## a-In-Ga-O (cation ratio In:Ga = 1:5), Ga atom (bonded to 6 O; 3.27 Å from the defect) at an O vacancy holding two H (charge 0; as two H on metals; the missing O was bonded to 1 In and 2 Ga; nearest metals Ga at 2.0 Å, In at 2.0 Å, Ga at 2.4 Å, Ga at 3.0 Å and Ga at 3.2 Å)
HSE06 on r2SCAN geometries results
remark: such values missed their lab check; a learned potential made the glass
⁷¹Ga quadrupolar coupling constant C_Q: -18.2 MHz

## Ga2O3 in the amorphous state, Ga atom (bonded to 4 O; 3.48 Å from the defect) at an O vacancy holding two H (charge +2; as one H on metal and a hydroxyl; the missing O was bonded to 3 Ga; nearest metals Ga at 1.7 Å, Ga at 2.1 Å, Ga at 2.9 Å, Ga at 3.3 Å and Ga at 3.4 Å)
HSE06 on r2SCAN geometries results
remark: such values missed their lab check; a learned potential made the glass
⁷¹Ga quadrupolar coupling constant C_Q: 27.1 MHz

## amorphous oxide with a metal composition of In:Ga:Zn = 1:2:1, Ga atom (bonded to 5 O; 2.79 Å from the defect) at an O vacancy (charge +2; the missing O was bonded to 1 In, 1 Ga and 1 Zn; nearest metals Zn at 2.4 Å, Ga at 2.8 Å, In at 2.9 Å, Ga at 3.1 Å and Ga at 3.2 Å)
HSE06 on r2SCAN geometries results
remark: such values missed their lab check; a learned potential made the glass
⁷¹Ga quadrupolar coupling constant C_Q: 28.4 MHz

## amorphous In-Ga-Zn oxide (In:Ga:Zn = 1:3:6), Ga atom (bonded to 4 O; 3.08 Å from the defect) at an O vacancy with one H 2.3 Å away (charge -1; as H on metal; the missing O was bonded to 1 Ga and 3 Zn; the metals nearest to the vacant site are Ga at 1.5 Å, Zn at 1.7 Å, Zn at 1.7 Å, Zn at 2.6 Å and In at 3.4 Å)
HSE06 on r2SCAN geometries results
remark: such values missed their lab check; a learned potential made the glass; metals trap two of the electrons, and in HSE06 such forms are almost never as stable as charge +1
⁷¹Ga quadrupolar coupling constant C_Q: -17.1 MHz

## a-Ga-Zn-O (cation ratio Ga:Zn = 2:1), Ga atom (with a share of the trapped electrons; neighbours O at 1.86, 1.87 and 1.92 Å; nearest metal Ga at 2.43 Å; 2.77 Å from the defect) at an O vacancy (charge 0; the missing O was bonded to 3 Ga; nearest metals Ga at 1.4 Å, Ga at 2.2 Å, Ga at 2.8 Å, Zn at 3.3 Å and Ga at 3.3 Å)
HSE06 on r2SCAN geometries results
remark: such values missed their lab check; a learned potential made the glass
⁷¹Ga quadrupolar coupling constant C_Q: -21.6 MHz
asymmetry parameter η of the electric field gradient tensor: 0.70

## a-In-Ga-O (cation ratio In:Ga = 1:2), Ga atom (with a share of the trapped electrons; neighbours O at 1.87, 1.89, 1.96 and 1.98 Å; nearest metal In at 2.71 Å; 1.7 Å from the defect) at an O vacancy (charge 0; the missing O was bonded to 1 In and 2 Ga; nearest metals Ga at 1.7 Å, In at 1.8 Å, Ga at 2.4 Å, Ga at 3.4 Å and Ga at 3.4 Å)
LAK on r2SCAN geometries results
remark: such values missed their lab check; a learned potential made the glass; it may ionize in a larger cell; the sign means little, as η is near 1
⁷¹Ga quadrupolar coupling constant C_Q: -6.6 MHz
asymmetry parameter η of the electric field gradient tensor: 0.89

## amorphous oxide with a metal composition of In:Ga:Zn = 3:2:1, Ga atom (bonded to 4 O; 2.84 Å from the defect) at an O vacancy holding two H (charge 0; as two H on metals; the missing O was bonded to 1 In, 1 Ga and 1 Zn; nearest metals Ga at 1.8 Å, Zn at 1.9 Å, In at 2.2 Å, Ga at 3.2 Å and Ga at 3.5 Å)
HSE06 on r2SCAN geometries results
remark: such values missed their lab check; a learned potential made the glass
⁷¹Ga quadrupolar coupling constant C_Q: 21.1 MHz

## amorphous In-Ga-Zn oxide (In:Ga:Zn = 1:4:1), Ga atom (bonded to 4 O; 3.75 Å from the defect) at an O vacancy (charge +2; the missing O was bonded to 2 Ga and 1 Zn; nearest metals Ga at 2.2 Å, Zn at 2.5 Å, Ga at 2.9 Å, Ga at 3.0 Å and Ga at 3.2 Å)
HSE06 on r2SCAN geometries results
remark: such values missed their lab check; a learned potential made the glass; includes a lasting rearrangement of the glass
⁷¹Ga quadrupolar coupling constant C_Q: 19.6 MHz

## a-Ga-Zn-O (cation ratio Ga:Zn = 1:1), Ga atom (bonded to 4 O; 3.33 Å from the defect) at an O vacancy holding one H (charge +1; as H on metal; the missing O was bonded to 2 Ga and 1 Zn; nearest metals Zn at 1.9 Å, Ga at 2.0 Å, Ga at 3.1 Å, Zn at 3.3 Å and Zn at 3.5 Å)
LAK on r2SCAN geometries results
remark: such values missed their lab check; a learned potential made the glass
⁷¹Ga quadrupolar coupling constant C_Q: -19.9 MHz

## amorphous oxide with a metal composition of In:Ga:Zn = 2:3:1, Ga atom (bonded to 4 O at 1.81 to 1.87 Å) (the 2nd highest in coupling of 3 such), pristine, quenched model 7
r²SCAN results
remark: such values missed their lab check; a learned potential made the glass
⁷¹Ga quadrupolar coupling constant C_Q: -5.9 MHz
asymmetry parameter η of the electric field gradient tensor: 0.72

## amorphous In-Ga-Zn oxide (In:Ga:Zn = 1:1:2), Ga atom (bonded to 4 O at 1.82 to 1.86 Å) (the 2nd highest in coupling of 3 such), defect-free, quenched sample 7
r²SCAN results
remark: such values missed their lab check; a learned potential made the glass
⁷¹Ga quadrupolar coupling constant C_Q: -9.9 MHz
asymmetry parameter η of the electric field gradient tensor: 0.68

## a-Ga-Zn-O (cation ratio Ga:Zn = 5:1), Ga atom (bonded to 4 O; 2.83 Å from the defect) at an O vacancy holding one H (charge +1; as H on metal; the missing O was bonded to 2 Ga and 1 Zn; nearest metals Ga at 1.6 Å, Zn at 2.3 Å, Ga at 2.8 Å, Ga at 2.8 Å and Ga at 3.2 Å)
LAK on r2SCAN geometries results
remark: such values missed their lab check; a learned potential made the glass
⁷¹Ga quadrupolar coupling constant C_Q: 14.2 MHz

## a-Ga-Zn-O (cation ratio Ga:Zn = 1:5), Ga atom (bonded to 4 O; 2.66 Å from the defect) at an O vacancy holding two H (charge 0; as two H on metals; the missing O was bonded to 1 Ga and 3 Zn; nearest metals Zn at 1.6 Å, Ga at 2.0 Å, Zn at 2.2 Å, Zn at 2.3 Å and Ga at 3.3 Å)
HSE06 on r2SCAN geometries results
remark: such values missed their lab check; a learned potential made the glass
⁷¹Ga quadrupolar coupling constant C_Q: 15.2 MHz

## amorphous oxide with a metal composition of In:Ga:Zn = 4:1:1, Ga atom (bonded to 4 O; 2.87 Å from the defect) at interstitial H (charge -1; as a hydroxyl; nearest metals In at 2.6 Å, In at 2.7 Å, In at 2.7 Å, In at 2.7 Å and In at 2.7 Å)
LAK on r2SCAN geometries results
remark: such values missed their lab check; a learned potential made the glass; the structure isn't a minimum in HSE06; it may ionize in a larger cell; metals trap two of the electrons, and in HSE06 such forms are almost never as stable as charge +1
⁷¹Ga quadrupolar coupling constant C_Q: 8.9 MHz

## amorphous oxide with a metal composition of In:Ga:Zn = 1:3:2, Ga atom (with a share of the trapped electrons; neighbours O at 1.85, 2.01 and 2.08 Å; nearest metal Zn at 2.57 Å; 1.59 Å from the defect) at an O vacancy with one H 2.1 Å away (charge -1; as H on metal; the missing O was bonded to 1 In, 1 Ga and 1 Zn; the metals nearest to the vacant site are Zn at 1.5 Å, Ga at 1.6 Å, In at 2.4 Å, Ga at 3.1 Å and Zn at 3.3 Å)
LAK on r2SCAN geometries results
remark: such values missed their lab check; a learned potential made the glass; the structure isn't a minimum in HSE06; metals trap two of the electrons, and in HSE06 such forms are almost never as stable as charge +1
⁷¹Ga quadrupolar coupling constant C_Q: -30.3 MHz
asymmetry parameter η of the electric field gradient tensor: 0.58

## a-In-Ga-O (cation ratio In:Ga = 2:1), Ga atom (bonded to 5 O; 3.95 Å from the defect) at interstitial H (charge -1; as H on metal; nearest metals Ga at 1.7 Å, In at 1.9 Å, In at 2.9 Å, In at 3.2 Å and Ga at 3.6 Å)
r²SCAN results
remark: such values missed their lab check; a learned potential made the glass; usually not the lowest form at this charge
⁷¹Ga quadrupolar coupling constant C_Q: 10.5 MHz
asymmetry parameter η of the electric field gradient tensor: 0.27

## a-In-Ga-O (cation ratio In:Ga = 1:1), Ga atom (bonded to 4 O; 2.39 Å from the defect) at an O vacancy with one H 3.7 Å away (charge -1; as H on metal; the missing O was bonded to 1 In and 2 Ga; the metals nearest to the vacant site are In at 1.5 Å, In at 2.0 Å, In at 2.4 Å, In at 3.3 Å and Ga at 3.3 Å)
LAK on r2SCAN geometries results
remark: such values missed their lab check; a learned potential made the glass; it may ionize in a larger cell; metals trap two of the electrons, and in HSE06 such forms are almost never as stable as charge +1
⁷¹Ga quadrupolar coupling constant C_Q: -11.5 MHz

## a-Ga-Zn-O (cation ratio Ga:Zn = 1:2), Ga atom (neighbours O at 1.83, 1.84, 2.00 and 2.18 Å; H at 1.63 Å; nearest metal Ga at 2.93 Å; 1.63 Å from the defect) at an O vacancy holding two H (charge 0; as two H on metals; the missing O was bonded to 2 Ga and 1 Zn; nearest metals Zn at 1.7 Å, Ga at 2.3 Å, Ga at 2.3 Å, Zn at 3.4 Å and Ga at 3.4 Å)
HSE06 on r2SCAN geometries results
remark: such values missed their lab check; a learned potential made the glass
⁷¹Ga quadrupolar coupling constant C_Q: 20.6 MHz
asymmetry parameter η of the electric field gradient tensor: 0.84

## amorphous oxide with a metal composition of In:Ga:Zn = 2:1:3, Ga atom (bonded to 5 O; 2.51 Å from the defect) at interstitial H (charge +1; as a hydroxyl; nearest metals Ga at 2.5 Å, In at 2.5 Å, Ga at 2.8 Å, Zn at 2.9 Å and In at 2.9 Å)
r²SCAN results
remark: such values missed their lab check; a learned potential made the glass
⁷¹Ga quadrupolar coupling constant C_Q: -7.7 MHz
asymmetry parameter η of the electric field gradient tensor: 0.76